Simulation summary

[r2SCAN+rVV10] 5-atom Mn cluster on the bare, p(2×2)-reconstructed Si(100) surface with buckled dimers, most stable isomer lying flat on the surface (remark: an atom lies within the surface; the flat form isn't level): closest Mn···Mn contact within the cluster = 2.73 Å, shortest bond length to surface Si = 2.42 Å, Σq_Bader over the cluster atoms = 2.71 e, net spin magnetization of the cluster by Hirshfeld partitioning = 4.2 Bohr magnetons, adhesion energy relative to the free cluster frozen in its supported geometry (positive = bound) = 13.11 eV
[r2SCAN+rVV10] a 2-atom Mn cluster on TiN(111), with a full layer of O in the places of the next N, lowest flat-lying form (remark: an idealized termination): closest Mn···Mn contact within the cluster = 3.06 Å, shortest bond length to surface O = 2.05 Å, Σq_Bader over the cluster atoms = 2.18 e, net spin magnetization of the cluster by Hirshfeld partitioning = 10.0 Bohr magnetons, adhesion energy relative to the free cluster frozen in its supported geometry (positive = bound) = 5.03 eV